First-principles data

rev-vdW-DF2//r2SCAN+rVV10 predicts that a neutral N atom on C's site in H-covered diamond(111) (simulation cell of area 0.88 nm²) (remark: r2SCAN+rVV10 missed its lab check; a carrier lies partly on the slab's underside; a state is metallic, and so sensitive to the k-mesh; may include the trapping of the dopant's carrier) has a segregation energy from the eighth atomic layer to the top atomic layer (negative if favourable) of -0.51 eV, a segregation energy from the eighth atomic layer to the fourth atomic layer (negative if favourable) of -0.05 eV and a segregation energy from the eighth atomic layer to the top atomic layer, with that site's H gone to the gas as ½ H2 (negative if favourable) of -2.76 eV.